DFT results

r2SCAN predicts that Mg3PdAl (space group Pmmn) has a theoretical density of 3.559 g/cc, an average nearest-neighbor distance of 2.595 Å, a lattice constant a of 4.556 Å, a cell parameter along the b axis of 7.934 Å, a c of 5.325 Å and a mean separation ⟨d⟩ between aluminum and its 10 closest neighbors of 2.882 Å. HSE06 gives ZrSnS4 (space group Pmn21) an electron effective mass of 0.47 m_0. rev-vdW-DF2 gives a (101) slab of Mg3PtAu2 (space group No. 123) (9.1 Å thick) a DOS within ~0.2 eV of E_F of 0.358 states/eV per atom. HISS+SOC gives a (010) slab of CsGaCl3 (space group No. 2) (13.3 Å thick) a calculated energy gap of 5.57 eV.